Simulation summary

formula, space group, case, theory, calculated bandgap energy [eV]
Cd5S3SeTe(010), "Imm2, No. 44", t_film = 6.4 Å, BEEF-vdW, 1.1
ordered Mg0.5Hg0.5Te(11-20), "P3m1, No. 156", t_film = 9.2 Å, rev-vdW-DF2, 1.3